Simulation summary

diamond-cubic germanium (space group Fd$\bar{3}$m, cubic), P-As pair (P$_{\mathrm{Ge}}$–As$_{\mathrm{Ge}}$), M$_{tot}$ = 0 μ_B at q = +2, M$_{tot}$ = 1 μ_B at q = +1 | HSE06 hybrid DFT (remark: the pair isn't bound at some charges; from an extrapolated curve; such values missed their lab check) | relaxation energy in charge state +1, from the equilibrium geometry of charge state +2 0.22 eV | electron–phonon coupling strength (Huang–Rhys factor) in charge state +1, from the geometry of charge state +2 16